According to harmonic transition-state theory on rev-vdW-DF2, the CH₂C(O)CHC(CH₂)O* fragmentation step giving CH₂C(CH)O* + CH₂CO* on an Ru(10-15) slab (remark: this method missed its lab check on barriers) has a log10 of the forward rate constant in s⁻¹ (200 °C) of 2.5, a log10 of the forward rate constant in s⁻¹ (300 °C) of 4.4, a log10 of the forward rate constant in s⁻¹ (400 °C) of 5.8 and a log10 of the backward rate constant in s⁻¹ (300 °C, per site at unit coverages) of 5.5.
According to harmonic transition-state theory on optB88-vdW//rev-vdW-DF2, the surface dissociation step CH₃NHCH₂CH* + * → CH₃NCH₂CH* + H* on Ni/Si-terminated NiSi(111) (remark: the same calculation in rev-vdW-DF2 missed its lab check on barriers; the surface itself rearranges; the barrier may be far too high, as the path may not begin at the reactant's lowest pose) has a log10 of the forward rate constant in s⁻¹ (200 °C) of 4.4, a log10 of the forward rate constant in s⁻¹ (300 °C) of 5.9, a log10 of the forward rate constant in s⁻¹ (400 °C) of 7.0 and a log10 of the backward rate constant in s⁻¹ (300 °C, per site at unit coverages) of -0.4.
At the harmonic transition-state theory on rev-vdW-DF2 level, the CHCHCHCCCHO* fragmentation step giving CHCCCHO* + C₂H₂* on an Mo(110) slab (remark: this method missed its lab check on barriers) shows a log10 of the forward rate constant in s⁻¹ (200 °C) of 9.4, a log10 of the forward rate constant in s⁻¹ (300 °C) of 10.0, a log10 of the forward rate constant in s⁻¹ (400 °C) of 10.5 and a log10 of the backward rate constant in s⁻¹ (300 °C, per site at unit coverages) of 0.8.
According to harmonic transition-state theory on optB88-vdW//rev-vdW-DF2, the reaction Si(CH3)3(OC(CF3)(CHC(CF3)(O)))* → hfac* + Si(CH3)3* on Cu(111) (hfac: hexafluoroacetylacetonate) (remark: the same calculation in rev-vdW-DF2 missed its lab check on barriers) has a log10 of the forward rate constant in s⁻¹ (200 °C) of -2.4, a log10 of the forward rate constant in s⁻¹ (300 °C) of 0.3, a log10 of the forward rate constant in s⁻¹ (400 °C) of 2.2, a log10 of the backward rate constant in s⁻¹ (300 °C, per site at unit coverages) of 3.3 and a log10 of the reaction probability per collision from the gas (300 °C) of -10.6.
According to harmonic transition-state theory on optB88-vdW//rev-vdW-DF2, the reaction CHCHCHCHCHC* → CHCHCH* + CHCHC* on Si-terminated tetragonal MoSi2(112) (remark: the same calculation in rev-vdW-DF2 missed its lab check on barriers) has a log10 of the forward rate constant in s⁻¹ (200 °C) of -2.2, a log10 of the forward rate constant in s⁻¹ (300 °C) of 0.5, a log10 of the forward rate constant in s⁻¹ (400 °C) of 2.3 and a log10 of the backward rate constant in s⁻¹ (300 °C, per site at unit coverages) of -0.2.
At the harmonic transition-state theory on optB88-vdW//rev-vdW-DF2 level, surface decomposition of SiClI₃* to SiI₃* + Cl* on the Si termination of NbSi₂(10-12) (remark: the same calculation in rev-vdW-DF2 missed its lab check on barriers; the path may rise further; only an estimate, as no saddle converged) shows a log10 of the forward rate constant in s⁻¹ (200 °C) of 10.8, a log10 of the forward rate constant in s⁻¹ (300 °C) of 11.1, a log10 of the forward rate constant in s⁻¹ (400 °C) of 11.3, a log10 of the backward rate constant in s⁻¹ (300 °C, per site at unit coverages) of -0.8 and a log10 of the reaction probability per collision from the gas (300 °C) of 0.0.
At the harmonic transition-state theory on RPBE//rev-vdW-DF2 level, the surface reaction CH₂CHC_ads → CHCHC_ads + H_ads on single-crystal Rh(111) shows a log10 of the forward rate constant in s⁻¹ (200 °C) of 7.0, a log10 of the forward rate constant in s⁻¹ (300 °C) of 8.1, a log10 of the forward rate constant in s⁻¹ (400 °C) of 8.9 and a log10 of the backward rate constant in s⁻¹ (300 °C, per site at unit coverages) of 8.4.
At the harmonic transition-state theory on r²SCAN+rVV10//rev-vdW-DF2 level, the surface reaction SiClF₃_ads → SiClF₂_ads + F_ads on C54-type TiSi₂(131) terminated by both Si and Ti atoms (axis convention a < b < c) (remark: the same calculation in rev-vdW-DF2 missed its lab check on barriers; DFT didn't follow the whole path) shows a log10 of the forward rate constant in s⁻¹ (200 °C) of 9.7, a log10 of the forward rate constant in s⁻¹ (300 °C) of 10.2, a log10 of the forward rate constant in s⁻¹ (400 °C) of 10.5, a log10 of the backward rate constant in s⁻¹ (300 °C, per site at unit coverages) of -5.6 and a log10 of the reaction probability per collision from the gas (300 °C) of -0.3.
According to harmonic transition-state theory on rev-vdW-DF2, the CCHCH(O)CHC* fragmentation step giving CCHCHO* + CHC* on an Ir(111) slab (remark: this method missed its lab check on barriers) has a log10 of the forward rate constant in s⁻¹ (200 °C) of 5.2, a log10 of the forward rate constant in s⁻¹ (300 °C) of 6.7, a log10 of the forward rate constant in s⁻¹ (400 °C) of 7.8 and a log10 of the backward rate constant in s⁻¹ (300 °C, per site at unit coverages) of 5.7.
According to harmonic transition-state theory on optB88-vdW//rev-vdW-DF2, surface decomposition of CH₃NH₂* to CH₃NH* + H* on the Al termination of RuAl(100) (remark: the same calculation in rev-vdW-DF2 missed its lab check on barriers; the program warned about an electronic state) has a log10 of the forward rate constant in s⁻¹ (200 °C) of 4.2, a log10 of the forward rate constant in s⁻¹ (300 °C) of 5.7 and a log10 of the forward rate constant in s⁻¹ (400 °C) of 6.8.
At the harmonic transition-state theory on r²SCAN+rVV10//rev-vdW-DF2 level, the reaction Ta((CH3)3CN)(N(CH3)2)* → Ta(N(CH3)2)* + (CH3)3CN* on Si-terminated TaSi2(10-12) (remark: the same calculation in rev-vdW-DF2 missed its lab check on barriers) shows a log10 of the forward rate constant in s⁻¹ (200 °C) of -5.0, a log10 of the forward rate constant in s⁻¹ (300 °C) of -1.8, a log10 of the forward rate constant in s⁻¹ (400 °C) of 0.4 and a log10 of the backward rate constant in s⁻¹ (300 °C, per site at unit coverages) of 1.2.
At the harmonic transition-state theory on optB88-vdW//rev-vdW-DF2 level, the reaction AlH₃(a) → AlH₂(a) + H(a) on Al-terminated γ-TiAl(110) (remark: the same calculation in rev-vdW-DF2 missed its lab check on barriers) shows a log10 of the forward rate constant in s⁻¹ (200 °C) of 12.4, a log10 of the forward rate constant in s⁻¹ (300 °C) of 12.4, a log10 of the forward rate constant in s⁻¹ (400 °C) of 12.5, a log10 of the backward rate constant in s⁻¹ (300 °C, per site at unit coverages) of 9.0 and a log10 of the reaction probability per collision from the gas (300 °C) of 0.0.
According to harmonic transition-state theory on r²SCAN+rVV10//rev-vdW-DF2, the reaction CH3N(CH)CH2* → CH3N(C)CH2* + H* on Ni-terminated δ-Ni2Si(100) (axes b < a < c) (remark: the same calculation in rev-vdW-DF2 missed its lab check on barriers) has a log10 of the forward rate constant in s⁻¹ (200 °C) of 4.5, a log10 of the forward rate constant in s⁻¹ (300 °C) of 6.0, a log10 of the forward rate constant in s⁻¹ (400 °C) of 7.0 and a log10 of the backward rate constant in s⁻¹ (300 °C, per site at unit coverages) of 10.3.
According to harmonic transition-state theory on optB88-vdW//rev-vdW-DF2, the SiCl₃N(CH₃)₂* → SiCl₂N(CH₃)₂* + Cl* step on the Si-terminated RhSi(011) slab (MnP prototype, axes b < a < c) (remark: the same calculation in rev-vdW-DF2 missed its lab check on barriers) has a log10 of the forward rate constant in s⁻¹ (200 °C) of 7.2, a log10 of the forward rate constant in s⁻¹ (300 °C) of 8.1, a log10 of the forward rate constant in s⁻¹ (400 °C) of 8.7, a log10 of the backward rate constant in s⁻¹ (300 °C, per site at unit coverages) of -5.5 and a log10 of the reaction probability per collision from the gas (300 °C) of -1.3.
According to harmonic transition-state theory on rev-vdW-DF2, the surface dissociation step AlHI* + * → AlH* + I* on Al/Co-terminated CoAl(110) (remark: this method missed its lab check on barriers) has a log10 of the forward rate constant in s⁻¹ (200 °C) of 6.5, a log10 of the forward rate constant in s⁻¹ (300 °C) of 7.5, a log10 of the forward rate constant in s⁻¹ (400 °C) of 8.2 and a log10 of the backward rate constant in s⁻¹ (300 °C, per site at unit coverages) of 6.9.
At the harmonic transition-state theory on rev-vdW-DF2 level, the formation of Mo(NH)(CO)₃* and H* from Mo(NH₂)(CO)₃* on the Mo/N-terminated β-Mo₂N(001) slab (remark: this method missed its lab check on barriers) shows a log10 of the forward rate constant in s⁻¹ (200 °C) of 2.8, a log10 of the forward rate constant in s⁻¹ (300 °C) of 4.6, a log10 of the forward rate constant in s⁻¹ (400 °C) of 5.9 and a log10 of the backward rate constant in s⁻¹ (300 °C, per site at unit coverages) of 2.1.